## LaLuO3/PbHf0.75Sn0.25O3 heterostructure (substrate: BaSnO3(001))
a dielectric-dependent hybrid + spin-orbit coupling results
remark: this method failed a lab check: barrier for electrons
CBO (PbHf0.75Sn0.25O3 − LaLuO3): -3.035 eV

## PbTiO3/YGa0.5In0.5O3 on SrTiO3(001)
a dielectric-dependent hybrid + spin-orbit coupling results
remark: this method failed a lab check: barrier for electrons
CBO (YGa0.5In0.5O3 − PbTiO3): 1.910 eV

## AlAsSb (Sb content 75%)/In0.8125Al0.1875As0.875Sb0.125 heterostructure (substrate: GaSb(110))
HSE06 + spin-orbit coupling results
CBO (In0.8125Al0.1875As0.875Sb0.125 − AlAs0.25Sb0.75): -1.114 eV
VBO (AlAs0.25Sb0.75 − In0.8125Al0.1875As0.875Sb0.125): 0.072 eV
calculated band gap of AlAs0.25Sb0.75: 1.462 eV
calculated band gap of In0.8125Al0.1875As0.875Sb0.125: 0.420 eV

## YAl0.25In0.75O3/PbTiO3 heterostructure (substrate: PbTiO3(001))
a dielectric-dependent hybrid + spin-orbit coupling results
remark: this method failed a lab check: barrier for electrons
CBO (PbTiO3 − YAl0.25In0.75O3): -1.998 eV

## In0.3125Al0.6875As0.5P0.5/AlAs heterostructure (substrate: GaAs(001))
HSE06 + spin-orbit coupling results
CBO (AlAs − In0.3125Al0.6875As0.5P0.5): -0.046 eV
VBO (In0.3125Al0.6875As0.5P0.5 − AlAs): 0.035 eV
calculated band gap of In0.3125Al0.6875As0.5P0.5: 1.983 eV
calculated band gap of AlAs: 1.971 eV

## In0.125Ga0.875As0.8125Sb0.1875/Al0.1875Ga0.8125As0.6875Sb0.3125 heterostructure (substrate: InP(001))
HSE06 + spin-orbit coupling results
CBO (Al0.1875Ga0.8125As0.6875Sb0.3125 − In0.125Ga0.875As0.8125Sb0.1875): 0.322 eV
VBO (In0.125Ga0.875As0.8125Sb0.1875 − Al0.1875Ga0.8125As0.6875Sb0.3125): -0.002 eV
calculated band gap of In0.125Ga0.875As0.8125Sb0.1875: 0.585 eV
calculated band gap of Al0.1875Ga0.8125As0.6875Sb0.3125: 0.905 eV

## β-AlIn0.25Ga0.75O3/β-(Al0.25Ga0.75)2O3 heterostructure (substrate: β-Ga2O3(−201))
a dielectric-dependent hybrid + spin-orbit coupling results
CBO (β-(Al0.25Ga0.75)2O3 − β-AlIn0.25Ga0.75O3): -0.313 eV
calculated band gap of β-AlIn0.25Ga0.75O3: 5.746 eV
calculated band gap of β-(Al0.25Ga0.75)2O3: 5.409 eV

## In0.875Ga0.125As/GaAs0.75Sb0.25 on InP(110)
HSE06 + spin-orbit coupling results
CBO (GaAs0.75Sb0.25 − In0.875Ga0.125As): 0.231 eV
VBO (In0.875Ga0.125As − GaAs0.75Sb0.25): -0.139 eV
calculated band gap of In0.875Ga0.125As: 0.410 eV
calculated band gap of GaAs0.75Sb0.25: 0.501 eV

## MgSSe (Se content 62.5%)/MgS0.3125Se0.4375Te0.25 heterostructure (substrate: InP(110))
HSE06 + spin-orbit coupling results
CBO (MgS0.3125Se0.4375Te0.25 − MgS0.375Se0.625): 0.097 eV
VBO (MgS0.375Se0.625 − MgS0.3125Se0.4375Te0.25): -0.801 eV
calculated band gap of MgS0.375Se0.625: 3.640 eV
calculated band gap of MgS0.3125Se0.4375Te0.25: 2.936 eV

## In0.1875Al0.4375Ga0.375N/GaN heterostructure (substrate: GaN(10−10))
HSE06 + spin-orbit coupling results
CBO (GaN − In0.1875Al0.4375Ga0.375N): 0.043 eV
calculated band gap of In0.1875Al0.4375Ga0.375N: 3.281 eV
calculated band gap of GaN: 3.222 eV

## Al0.125Ga0.875P0.5Sb0.5/Ge heterostructure (substrate: Ge(110))
HSE06 + spin-orbit coupling results
remark: this method failed a lab check: barrier for electrons
CBO (Ge − Al0.125Ga0.875P0.5Sb0.5): -0.053 eV

## LaAl0.25Sc0.75O3/BaHf0.25Ti0.75O3 heterostructure (substrate: LaAl0.25Sc0.75O3(001))
a dielectric-dependent hybrid + spin-orbit coupling results
remark: this method failed a lab check: barrier for electrons
CBO (BaHf0.25Ti0.75O3 − LaAl0.25Sc0.75O3): -2.775 eV

## Si0.9375Sn0.0625/Si0.375Ge0.625 on Si0.5Ge0.5(001)
HSE06 + spin-orbit coupling results
CBO (Si0.375Ge0.625 − Si0.9375Sn0.0625): 0.405 eV
VBO (Si0.9375Sn0.0625 − Si0.375Ge0.625): -0.328 eV
calculated band gap of Si0.9375Sn0.0625: 0.859 eV
calculated band gap of Si0.375Ge0.625: 0.936 eV

## InAs/GaSb heterostructure (substrate: GaSb(001))
HSE06 + spin-orbit coupling results
CBO (GaSb − InAs): 0.881 eV
VBO (InAs − GaSb): -0.555 eV
calculated band gap of InAs: 0.263 eV
calculated band gap of GaSb: 0.589 eV
measured: the interface of GaSb with InAs: conduction band offset 0.92 eV (in size), valence band offset 0.51 eV (in size, (100) face, InAs grown on GaSb at about 500 C, optical)

## Ge/In0.0625Al0.1875Ga0.75As0.75P0.25 on Ge(110)
HSE06 + spin-orbit coupling results
remark: this method failed a lab check: barrier for electrons
CBO (In0.0625Al0.1875Ga0.75As0.75P0.25 − Ge): 0.162 eV

## InGaP (In content 87.5%)/InGaP (In content 68.75%) heterostructure (substrate: In0.6875Ga0.3125P(001))
HSE06 + spin-orbit coupling results
CBO (In0.6875Ga0.3125P − In0.875Ga0.125P): 0.107 eV
VBO (In0.875Ga0.125P − In0.6875Ga0.3125P): 0.059 eV
calculated band gap of In0.875Ga0.125P: 1.466 eV
calculated band gap of In0.6875Ga0.3125P: 1.632 eV

## AlGaAs (Al content 31.25%)/AlAs heterostructure (substrate: AlAs(001))
HSE06 + spin-orbit coupling results
CBO (AlAs − Al0.3125Ga0.6875As): -0.116 eV
VBO (Al0.3125Ga0.6875As − AlAs): 0.417 eV
calculated band gap of Al0.3125Ga0.6875As: 1.691 eV
calculated band gap of AlAs: 1.992 eV

## Al0.5Ga0.5As0.0625Sb0.9375/GaSb heterostructure (substrate: Al0.8125Ga0.1875Sb(001))
HSE06 + spin-orbit coupling results
CBO (GaSb − Al0.5Ga0.5As0.0625Sb0.9375): -0.366 eV
VBO (Al0.5Ga0.5As0.0625Sb0.9375 − GaSb): -0.259 eV
calculated band gap of Al0.5Ga0.5As0.0625Sb0.9375: 1.121 eV
calculated band gap of GaSb: 0.496 eV

## Si/SiGe (Ge content 21.875%) heterostructure (substrate: Si0.71875Ge0.28125(001))
HSE06 + spin-orbit coupling results
CBO (Si0.78125Ge0.21875 − Si): 0.180 eV
VBO (Si − Si0.78125Ge0.21875): -0.114 eV
calculated band gap of Si: 0.940 eV
calculated band gap of Si0.78125Ge0.21875: 1.005 eV

## GaN/InAlN (In content 6.25%) heterostructure (substrate: AlN(0001))
HSE06 + spin-orbit coupling results
CBO (In0.0625Al0.9375N − GaN): 0.957 eV
calculated band gap of GaN: 3.325 eV
calculated band gap of In0.0625Al0.9375N: 4.974 eV

## AlGaP (Al content 12.5%)/AlGaP (Al content 56.25%) heterostructure (substrate: GaP(001))
HSE06 + spin-orbit coupling results
CBO (Al0.5625Ga0.4375P − Al0.125Ga0.875P): -0.275 eV
VBO (Al0.125Ga0.875P − Al0.5625Ga0.4375P): 0.256 eV
calculated band gap of Al0.125Ga0.875P: 2.230 eV
calculated band gap of Al0.5625Ga0.4375P: 2.211 eV

## AlGaP (Al content 25%)/GaPSb (Sb content 18.75%) heterostructure (substrate: GaP0.875Sb0.125(001))
HSE06 + spin-orbit coupling results
CBO (GaP0.8125Sb0.1875 − Al0.25Ga0.75P): 0.173 eV
VBO (Al0.25Ga0.75P − GaP0.8125Sb0.1875): -0.610 eV
calculated band gap of Al0.25Ga0.75P: 2.074 eV
calculated band gap of GaP0.8125Sb0.1875: 1.636 eV

## AlAsP (P content 25%)/AlAs heterostructure (substrate: AlAs0.75P0.25(001))
HSE06 + spin-orbit coupling results
CBO (AlAs − AlAs0.75P0.25): 0.054 eV
VBO (AlAs0.75P0.25 − AlAs): -0.137 eV
calculated band gap of AlAs0.75P0.25: 1.999 eV
calculated band gap of AlAs: 1.916 eV

## AlAs/AlGaAs (Al content 87.5%) heterostructure (substrate: Al0.875Ga0.125As(001))
HSE06 + spin-orbit coupling results
CBO (Al0.875Ga0.125As − AlAs): 0.070 eV
VBO (AlAs − Al0.875Ga0.125As): -0.076 eV
calculated band gap of AlAs: 1.991 eV
calculated band gap of Al0.875Ga0.125As: 1.985 eV